Simulation summary

Q: What does HSE06, on the structure from r2SCAN+rVV10 give for PNF2 (space group #36)?
A: The electronic permittivity in HSE06 is 2.25.